When RuRbO₃ [R3̄m] is calculated with DFT (PBEsol), the mean atomic volume is 15 Å³/atom.